{"compound": "single F dopant replacing a host atom 5.2 Å under the Rh(110) surface", "method": "BEEF-vdW on rescaled rev-vdW-DF2 geometries", "remark": "the same calculation in rev-vdW-DF2 missed its lab check on pure metals", "formation energy of substitutional F on the Rh site relative to HF(g) − 1/2 H2(g) and Rh(s) [eV]": 3.39}
{"compound": "Zn in place of one Si atom 4.2 Å below the Si-terminated MnP-type RhSi(011) surface", "system": "axes b < a < c", "method": "rev-vdW-DF2", "remark": "this method missed its lab check on pure metals", "substitution energy of Zn for Si relative to bulk Zn and bulk Si [eV]": 1.50}